tetragonal Ag2ZnPbS4 in #82, -1% biaxial strain in the (001) plane
functional: r²SCAN
total energy per atom referenced to zero strain: 0.702 meV/atom
mean in-plane normal stress in the tension-positive convention: -0.482 GPa

rutile-type SiO2, -3% uniaxial strain along [100]
functional: SCAN
total energy per atom referenced to zero strain: 8.157 meV/atom
applied uniaxial stress (σ > 0 for tension): -10.98 GPa